Calculated properties

BiSeBr (space group Pnma), neutral Bi vacancy, 24-atom cell, from the pure elements; r2SCAN+D3(BJ) (remark: doubtful: it includes the strain energy of another functional's geometry); E<sub>f</sub> 3.23 eV
ScTiFe<sub>2</sub>O<sub>6</sub> (space group R3); MACE-MPA-0 (machine-learned potential) (remark: not the ground state); cell volume per atom 11.3 Å3/atom